{"compound": "reaction HI* → H* + I* on Si-terminated MnP-type RhSi(011) (axes b < a < c) precovered with 8.8 I per nm²", "system": "1.58 nm² cell", "method": "rev-vdW-DF2", "remark": "the barrier may be too high, as the path starts above the reactants' lowest state; the barrier may be too low, as DFT didn't follow the whole path", "I–H distance in the transition state, breaking bond [Å]": 1.79, "magnitude of the imaginary vibrational wavenumber at the saddle point, slab kept rigid [cm^-1]": 119, "net charge on the adsorbate at the saddle point (Bader partitioning) [e]": -0.13, "E_ZPE(TS) − E_ZPE(IS) [eV]": -0.05}